Computed values

CHGNet 0.3.0+D3(BJ) (machine-learned potential) run on SiSSe (P3m1) finished: volume per atom = 19.2 Å³ per atom
DFT-PBE run on Pt3NiGe2Si2 (Pm) finished: volume per atom = 15.4 Å³ per atom